Calculated properties

At the GGA-PBE level, hexagonal NbNaNCl (P-6m2, hexagonal) (remark: doubtful: it includes the strain energy of another functional's geometry) shows a ΔE_f of -0.70 eV atom⁻¹.
According to AM05, cubic PbRbI₃ (Pm-3m, cubic) has a ΔE_f of -1.01 eV atom⁻¹.
At the DFT-LDA level, WMoO6 (P21/m) (remark: doubtful: it includes the strain energy of another functional's geometry) shows a ΔE_f of -2.42 eV atom⁻¹.
At the r²SCAN level, monoclinic ordered W₀.₂₅Mo₀.₇₅N (C2/m, monoclinic) shows a ΔE_f of -0.44 eV atom⁻¹.
At the vdW-DF-cx level, cubic cesium niobium selenide CsNbSe₃ (Pm-3m, cubic) shows a ΔE_f of -0.95 eV atom⁻¹.
At the DFT-LDA level, orthorhombic scandium lead zirconium oxide Sc₂PbZrO₆ (Pmn2₁, orthorhombic) (remark: doubtful: it includes the strain energy of another functional's geometry) shows a ΔE_f of -3.29 eV atom⁻¹.
At the SCAN level, a nanosheet of NbMo₂S₅Se (remark: doubtful: it includes the strain energy of another functional's geometry) shows a ΔE_f of -0.99 eV atom⁻¹.
According to GGA-PBEsol, Mg2GeSiN4 (Pc) (remark: doubtful: it includes the strain energy of another functional's geometry) has a ΔE_f of -0.95 eV atom⁻¹.